1. GaAlSb2 (space group P-4m2), Ir on Al's site, an ordered alloy: DD-RSH-CAM nearest-neighbor Ir-Sb distance (charge state -2) 2.54 Å, off-center displacement of Ir (charge state -2) 0.18 Å